* Pr<sub>2</sub>BeSb<sub>4</sub> (space group P-4m2, #115): r2SCAN+rVV10 unsigned volume change on lithium uptake, per atom taken up 12.0 Å³